Computed values

- monoclinic NbTeS4 (P2_1/c): DFT-r2SCAN variation of reflectance R with polarisation at 633 nm 44 points
- Cs6O (I4/mmm): DFT-r2SCAN variation of reflectance R with polarisation at 633 nm 24 points, mean interband contribution to Im ε between 800 and 2500 nm 7.3, average 700–1350 nm optical absorption per particle volume for a small spherical nanoparticle in water 42.6 μm² per μm³, average 400–700 nm optical absorption per particle volume for a small spherical nanoparticle in water 13.9 μm² per μm³